rigid-ion Morse (force field) predicts that rutile germanium oxide (input structure in space group 58, Pnnm) has an energy relative to the Pbcn phase of -42.78 meV/atom.